Calculated properties

Q: What does DFT-r2SCAN give for Zn2NiSc8 (space group No. 12)?
A: The Bader partial charge averaged over Sc sites is 1.12 e, the Bader partial charge averaged over Ni sites is -3.47 e and the Bader partial charge averaged over Zn sites is -2.75 e.

Q: What does DFT-r2SCAN give for WCoLa3O6S3 (space group No. 176)?
A: The Bader partial charge averaged over La sites is 2.15 e, the Bader partial charge averaged over Co sites is 0.84 e, the Bader partial charge averaged over W sites is 3.05 e, the Bader partial charge averaged over O sites is -1.25 e and the Bader partial charge averaged over S sites is -0.95 e.

Q: What does DFT-r2SCAN give for Y8C3OSe3 (space group No. 166)?
A: The Bader partial charge averaged over Y sites is 1.70 e, the Bader partial charge averaged over C sites is -2.50 e, the Bader partial charge averaged over O sites is -1.55 e and the Bader partial charge averaged over Se sites is -1.52 e.

Q: What does DFT-r2SCAN give for SnGe3O8 (space group Immm)?
A: The Bader partial charge averaged over Sn sites is 2.66 e, the Bader partial charge averaged over Ge sites is 2.57 e and the Bader partial charge averaged over O sites is -1.30 e.

Task: estimate the DFT-r2SCAN result for YAg4 (space group I4/m).
Answer: Bader partial charge averaged over Y sites 1.70 e and Bader partial charge averaged over Ag sites -0.43 e

Q: What does DFT-r2SCAN give for MoTa3S6 (space group No. 182)?
A: The Bader partial charge averaged over Ta sites is 1.64 e, the Bader partial charge averaged over Mo sites is 1.25 e and the Bader partial charge averaged over S sites is -1.03 e.

Q: What does DFT-r2SCAN give for Zn2Au2Cu2Pd (space group No. 12)?
A: The Bader partial charge averaged over Pd sites is -0.44 e, the Bader partial charge averaged over Cu sites is 0.21 e, the Bader partial charge averaged over Au sites is -0.43 e and the Bader partial charge averaged over Zn sites is 0.44 e.

Q: What does r2SCAN+rVV10 give for C3H8INO2 (space group No. 14)?
A: The Bader partial charge averaged over C sites is 0.66 e, the Bader partial charge averaged over H sites is 0.29 e, the Bader partial charge averaged over O sites is -1.23 e, the Bader partial charge averaged over N sites is -1.14 e and the Bader partial charge averaged over I sites is -0.70 e.

Task: estimate the DFT-r2SCAN result for CrTlS2 (space group No. 11).
Answer: Bader partial charge averaged over Tl sites 0.55 e, Bader partial charge averaged over Cr sites 1.41 e and Bader partial charge averaged over S sites -0.98 e

Task: estimate the DFT-r2SCAN result for CrZnTeO6 (space group No. 163).
Answer: Bader partial charge averaged over Zn sites 1.46 e, Bader partial charge averaged over Cr sites 2.06 e, Bader partial charge averaged over Te sites 3.41 e and Bader partial charge averaged over O sites -1.16 e

Task: estimate the r2SCAN+U result for PuCu2Cs2O6 (space group No. 12).
Answer: Bader partial charge averaged over Cs sites 0.86 e, Bader partial charge averaged over Cu sites 0.95 e, Bader partial charge averaged over Pu sites 2.71 e and Bader partial charge averaged over O sites -1.05 e

Q: What does DFT-r2SCAN give for ZnCaBaO3 (space group No. 63)?
A: The Bader partial charge averaged over Ba sites is 1.55 e, the Bader partial charge averaged over Ca sites is 1.53 e, the Bader partial charge averaged over Zn sites is 1.11 e and the Bader partial charge averaged over O sites is -1.40 e.

Task: estimate the r2SCAN+rVV10 result for AuSeO3Br (space group No. 2).
Answer: Bader partial charge averaged over Au sites 1.09 e, Bader partial charge averaged over Se sites 2.08 e, Bader partial charge averaged over Br sites -0.27 e and Bader partial charge averaged over O sites -0.97 e

Q: What does DFT-r2SCAN give for Ir6NiCo5 (space group No. 71)?
A: The Bader partial charge averaged over Co sites is 0.49 e, the Bader partial charge averaged over Ni sites is 0.25 e and the Bader partial charge averaged over Ir sites is -0.45 e.

Q: What does r2SCAN+rVV10 give for Zn2MgK2Se4 (space group No. 12)?
A: The Bader partial charge averaged over K sites is 0.81 e, the Bader partial charge averaged over Mg sites is 1.68 e, the Bader partial charge averaged over Zn sites is 0.77 e and the Bader partial charge averaged over Se sites is -1.21 e.

Task: estimate the DFT-r2SCAN result for In2BaAs2O7 (space group No. 155).
Answer: Bader partial charge averaged over Ba sites 1.71 e, Bader partial charge averaged over In sites 1.90 e, Bader partial charge averaged over As sites 1.73 e and Bader partial charge averaged over O sites -1.28 e

Task: estimate the DFT-r2SCAN result for Hf3Sc (space group No. 44).
Answer: Bader partial charge averaged over Sc sites 1.20 e and Bader partial charge averaged over Hf sites -0.40 e

Q: What does r2SCAN+rVV10 give for C11H9Cl2N3O5 (space group P-1)?
A: The Bader partial charge averaged over C sites is 0.29 e, the Bader partial charge averaged over H sites is 0.15 e, the Bader partial charge averaged over O sites is -0.67 e, the Bader partial charge averaged over N sites is -0.23 e and the Bader partial charge averaged over Cl sites is -0.22 e.

Task: estimate the r2SCAN+U+rVV10 result for Mn2NaCs3Cl9 (space group No. 164).
Answer: Bader partial charge averaged over Cs sites 0.87 e, Bader partial charge averaged over Na sites 0.88 e, Bader partial charge averaged over Mn sites 1.54 e and Bader partial charge averaged over Cl sites -0.73 e

Task: estimate the r2SCAN+rVV10 result for C24H26Cr (space group No. 2).
Answer: Bader partial charge averaged over Cr sites 1.20 e, Bader partial charge averaged over C sites -0.08 e and Bader partial charge averaged over H sites 0.03 e

Task: estimate the DFT-r2SCAN result for CoLa2Si3 (space group No. 191).
Answer: Bader partial charge averaged over La sites 1.47 e, Bader partial charge averaged over Co sites -0.69 e and Bader partial charge averaged over Si sites -0.75 e

Task: estimate the r2SCAN+U result for TiHfMn2O6 (space group No. 146).
Answer: Bader partial charge averaged over Mn sites 1.53 e, Bader partial charge averaged over Hf sites 2.69 e, Bader partial charge averaged over Ti sites 2.40 e and Bader partial charge averaged over O sites -1.36 e

Q: What does DFT-r2SCAN give for GaAu3Sr3 (space group No. 12)?
A: The Bader partial charge averaged over Sr sites is 1.36 e, the Bader partial charge averaged over Au sites is -1.35 e and the Bader partial charge averaged over Ga sites is -0.02 e.

Q: What does r2SCAN+rVV10 give for C22H28N2O6 (space group No. 2)?
A: The Bader partial charge averaged over C sites is 0.24 e, the Bader partial charge averaged over H sites is 0.16 e, the Bader partial charge averaged over O sites is -1.24 e and the Bader partial charge averaged over N sites is -1.20 e.